Computed values

Task: estimate the DFT (r2SCAN) result for MoNi3Zn2 (P4/mmm).
Answer: interband part of Im ε(ω) at a photon energy of 0.5 eV 69, interband part of Im ε(ω) at a photon energy of 0.75 eV 55, interband part of Im ε(ω) at a photon energy of 1 eV 46, interband part of Im ε(ω) at a photon energy of 1.25 eV 32, interband part of Im ε(ω) at a photon energy of 1.5 eV 28 and interband part of Im ε(ω) at a photon energy of 2 eV 23